| Compound | Space group | System | Method | Mean atomic volume [A^3/atom] |
|---|---|---|---|---|
| Y₂NbVO₈ | I4̄m2 | +1% biaxial strain parallel to (110) | PET-OMAD-S (machine-learned potential) | 14 |
| CoAg₂Cu₂Al₅ | Cm | - | r²SCAN | 15 |